DFT results

SiO₂ on (110) silicon (model 2), Si atom (bonded to 4 O at 1.61 to 1.63 Å; 4.4 Å into the amorphous SiO2 from the interface) in a stack | HSE06 ΔSCF (remark: atoms' shifts narrowly missed their lab check; one small model of the interface; the frozen core made Si's shifts 12% too large in test molecules; includes this model's interface dipole) | core-level shift (CLS) of Si 2p from its mean binding energy at interior sites of the silicon layer: 4.17 eV